| crystal | system | method | remark | E$_{TS}$ relative to the separated reactants [eV] |
|---|---|---|---|---|
| amorphous SiO2 with 4.1 OH per nm² | reaction O-H* + RuCpEt(CO)2 → O-RuEt(CO)2* + CpH (RuCpEt(CO)2 = dicarbonyl(cyclopentadienyl)(ethyl)ruthenium), 1.45 nm² cell | rev-vdW-DF2//r2SCAN+rVV10 | r2SCAN+rVV10 missed its lab check on barriers; one patch of a glass that a learned potential made; the reference surface relaxed to a lower form; the slab has a lower form | 0.43 |